Calculated properties

Compound  Symmetry  Theory  Shear modulus [GPa]  Young's modulus E [GPa]
Ta2WCo3Ga2As  C222  r²SCAN  109  279